Computed values

compound	symmetry	functional	efficiency of one zone of a flat lens at a wavelength of 365 nm [%]
SbSiTe3	#148	Meep, on r2SCAN with the gap of HSE06	16.3